DFT results

monoclinic HfO2, Ba–F complex (Ba_Hf–F_O), charge 0, spin 1/2, on the O site with 3 Hf at a mean 2.08 Å, about C1 symmetry, nucleus: O with 3 Hf at 2.00 to 2.88 Å, 1 O at 2.04 Å and 1 Ba at 2.45 Å, 2.04 Å from the atom with the most spin / DD-PBE0 on HSE06 geometries (remark: this charge is never the stable one) / isotropic part of the ¹⁷O hyperfine tensor -63.7 MHz / anisotropic ¹⁷O hyperfine coupling constant b (A∥ = a + 2b) -72.6 MHz / ¹⁷O CQ -6.35 MHz / local spin population from Voronoi analysis 0.429 electrons
sapphire (Al2O3), C–La complex (C_O–La_Al), charge -1, spin 1/2, about C1 symmetry, nucleus: O with 4 Al at 1.85 to 1.95 Å, 2.67 Å from the atom with the most spin / HSE06 / isotropic part of the ¹⁷O hyperfine tensor -20.6 MHz / anisotropic ¹⁷O hyperfine coupling constant b (A∥ = a + 2b) -3.61 MHz / ¹⁷O CQ 2.09 MHz / quadrupolar asymmetry parameter ηQ 0.53 / local spin population from Voronoi analysis 0.025 electrons / Ns↑ − Ns↓ in the atom's PAW sphere 0.002 electrons